DFT results

crystal & space group & functional & energy of formation [eV/atom] \\
\hline
Mg16Al13 & Cm, No. 8 & DFT-r2SCAN & 0.0 \\